First-principles data

[HSE06 ΔSCF on r²SCAN+rVV10 geometries] a-Si₃N₄ with 4.3 NH₂/nm² and 4.3 NH/nm², C atom (in C4F5; bonded to 2 C and F; C-C 1.35 to 1.43 Å, C-F 1.36 Å) of reacted hexafluorobutadiene (split into C4F5 (on N) and F (on Si)), areal coverage of 0.86 per square nanometer (remark: not checked against measurements; one small patch, and a learned potential made the glass; the surface is metastable, as it has a lower form; other products may be lower): core-level C 1s binding-energy shift (relative to C bonded to 2 C and F in gaseous C4F6) = -3.69 eV
[rev-vdW-DF2] adsorbed CH₃CH₂CH₃ on Al-terminated Al₃Ta(110) (remark: this method missed its lab check): adsorption energy (negative if bound) = -0.29 eV, formation energy (against CH4(g) and H2(g)) = 1.04 eV
[rev-vdW-DF2] surface reaction N₂H₄(ads) → 2 NH₂(ads) on Mo(110) with 1.7 preadsorbed Cp ligands per nm², surface cell area 1.75 nm²: N-N distance in the transition state (breaking bond) = 1.75 Å, magnitude of the transition state's imaginary frequency (rigid slab) = 566 cm-1, net Bader charge on the adsorbate in the transition state = -0.24 e, zero-point correction to the forward barrier = -0.10 eV
[DFT-PBEsol] C at the Rh/TaN coincidence phase boundary, (111) plane of Rh against the Ta-terminated (0001) plane of WC-type TaN, Γ = 1/1.00 atoms/nm², 16:13 interface supercell, twisted by 13.9°, TaN lattice strained 1.5% and 1.5% (remark: the same calculation in r2SCAN missed its lab check; an idealized interface, with no sites tried inside the TaN; the conductor would break within itself first): Rice-Wang change in the work of separation per solute atom (negative if embrittling) (solute on the TaN fracture surface) = -0.36 eV
[HSE06 on r²SCAN geometries] amorphous In-Zn oxide (In:Zn = 1:2), O atom (neighbours In at 2.07 Å (which has 5 O), In at 2.16 Å (6 O), In at 2.19 Å (5 O), In at 2.24 Å (5 O); 2.63 Å from the defect) at interstitial H (charge -1; as H on metal; nearest metals In at 1.9 Å, In at 1.9 Å, In at 3.1 Å, Zn at 3.1 Å and Zn at 3.2 Å) (remark: such values missed their lab check; a learned potential made the glass; usually not the lowest form at this charge; the sign means little, as η is near 1): quadrupole coupling C_Q of ¹⁷O = 2.71 MHz, field-gradient asymmetry η = 0.98
[DFT-r2SCAN] Pd₂Si (palladium silicide) (P6̄2m), oxygen interstitial, lowest-energy site, O coordinated by 2 Si, host Si displaced off-lattice, O referenced to H₂O with H₂ as by-product (remark: not checked against measurements): solution energy (without zero-point energy) = 1.91 eV, solution energy (with zero-point energy) = 1.67 eV
[rev-vdW-DF2] Al lattice-matched in-plane to an Au(110) substrate (remark: the same calculation in r2SCAN+rVV10 missed its lab check on wetting): energy per atom to add monolayer 3 from the unstrained bulk metal = -0.17 eV, energy to add 2 monolayers together from the unstrained bulk metal, per cell with one atom in each = -0.67 eV
[optB88-vdW//rev-vdW-DF2] HF adsorbed on Rh(111) precovered with 11.9 O per nm², 1.01 nm² cell (remark: the same calculation in rev-vdW-DF2 missed its lab check on clean surfaces): adsorption energy (negative if bound) = -0.24 eV, change in adsorption energy from the clean surface (positive if weaker) = -0.03 eV